Computed values

| formula | space group | case | theory | remark | result |
|---|---|---|---|---|---|
| m-hafnium oxide | - | In$_\text{Hf}$-Sc$_\text{Hf}$ complex, charge state -1, total spin 1/2, approximate point group C1 | PBEsol on HSE06 geometries | a lower, rearranged state exists | combined contribution of all hafnium atoms to the net spin magnetisation -0.01 electrons; combined contribution of all indium atoms to the net spin magnetisation 0.00 electrons; combined contribution of all oxygen atoms to the net spin magnetisation 1.02 electrons; combined contribution of all scandium atoms to the net spin magnetisation -0.01 electrons |
| hexagonal lanthanum oxide | - | Hf$_\text{La}$-Sr$_\text{La}$ complex, charge state +1, total spin 1/2, approximate point group C1 | r2SCAN on HSE06 geometries | a lower, rearranged state exists | combined contribution of all hafnium atoms to the net spin magnetisation -0.01 electrons; combined contribution of all lanthanum atoms to the net spin magnetisation -0.01 electrons; combined contribution of all oxygen atoms to the net spin magnetisation 1.02 electrons; combined contribution of all strontium atoms to the net spin magnetisation 0.00 electrons |
| zircon-type hafnium silicate | - | Si$_\text{Hf}$-V$_\text{O}$ complex, charge state -1, total spin 1/2, approximate point group C1 | PBEsol on HSE06 geometries | - | combined contribution of all hafnium atoms to the net spin magnetisation 0.03 electrons; combined contribution of all oxygen atoms to the net spin magnetisation 0.34 electrons; combined contribution of all silicon atoms to the net spin magnetisation 0.63 electrons |
| ordered Hf$_{0.5}$Zr$_{0.5}$O$_2$ | Pc | La$_\text{Zr}$-V$_\text{O}$ complex, polar orthorhombic polymorph, (001) planes occupied alternately by hafnium and zirconium, net charge 0, electron spin 1/2, at the oxygen position averaging 2.11 Å from 1 Hf and 2 Zr, symmetry close to C1 | DD-PBE0 on HSE06 geometries | - | combined contribution of all hafnium atoms to the net spin magnetisation 0.27 electrons; combined contribution of all lanthanum atoms to the net spin magnetisation 0.20 electrons; combined contribution of all oxygen atoms to the net spin magnetisation 0.32 electrons; combined contribution of all zirconium atoms to the net spin magnetisation 0.20 electrons |